Simulation summary

La3Ir2Zn4 in #12 by DFT (r2SCAN) → L* 76, a* 3, yellowness (b*) -2, C* value in CIELAB color space 3
Ba4Ag in #221 by DFT (r2SCAN) → wavelength of the dip in R(λ) 550 nm, reflectance at the local minimum of the reflection spectrum 52 %
InAlTe3 in Cc by hybrid DFT (HSE06) → calculated Eg (direct) 1.86 eV, calculated SOC-corrected band gap 1.43 eV, calculated direct band gap with SOC 1.66 eV
TlAcF4 in #141 by hybrid DFT (HSE06) → calculated Eg 5.76 eV
Ca2MnRh2 in #15 by r²SCAN + SOC → MCA constant 0.34 MJ/m³, magnetocrystalline anisotropy energy 0.22 meV per magnetic atom
TiV3Zn2C2 in #156 by DFT (r2SCAN) → nearest-neighbour bond length d(V–C) 2.00 Å, nearest-neighbour bond length d(Ti–C) 2.08 Å, nearest-neighbour bond length d(V–Zn) 2.73 Å
Sc3BiSb2 in #15 by hybrid DFT (HSE06) → calculated Eg 0.00 eV
Sr2Cu3AgSb4 in #115 by DFT (r2SCAN) → bulk modulus B 65 GPa
Ca2BN in C2/m by r²SCAN+rVV10 → imaginary part of the interband dielectric function at 3 eV 3.2, imaginary part of the interband dielectric function at 5 eV 3.0
HfSeS in C2/m by r²SCAN+rVV10 → E_above_hull 12 meV atom⁻¹, cohesive energy Ec 5.82 eV per atom, theoretical density 6.52 g/cm³, formation energy E_f calculated with spin–orbit coupling (SOC) -1.661 eV per atom
CsRbTcO4 in P21/m by DFT (r2SCAN) → magnitude of the Rb quadrupole coupling constant 14.5 MHz, highest ν_NQR(Rb) 7.35 MHz, zz component of the Tc electric-field-gradient tensor in its principal axis system 13.1 ×10²¹ V/m², EFG asymmetry parameter η at the Tc site 0.13, magnitude of the Tc quadrupole coupling constant 40.7 MHz, highest ν_NQR(Tc) 6.78 MHz
Sc2IrGa8 in P4/mmm by DFT (r2SCAN) → avg. Bader vol. (Sc) 11.3 Å^3, avg. Bader vol. (Ir) 22.1 Å^3, avg. Bader vol. (Ga) 17.7 Å^3